DFT results

Within detailed balance with unit sticking on RPBE//rev-vdW-DF2, cyclo-C(CH2CH3)CH2CH2CHCHCH adsorbed on Mo(111) (remark: the same calculation in rev-vdW-DF2 missed its lab check on binding energies) is found to have a log10 of the desorption rate constant in s⁻¹ at 200 °C of 10.4, a log10 of the desorption rate constant in s⁻¹ at 300 °C of 11.9 and a log10 of the desorption rate constant in s⁻¹ at 400 °C of 12.8.
C6H6 on Ru(10-15) was studied in detailed balance with unit sticking on RPBE//rev-vdW-DF2 (remark: the same calculation in rev-vdW-DF2 missed its lab check on binding energies), where its log10 of the desorption rate constant in s⁻¹ at 200 °C equals 6.7, its log10 of the desorption rate constant in s⁻¹ at 300 °C equals 8.4 and its log10 of the desorption rate constant in s⁻¹ at 400 °C equals 9.5.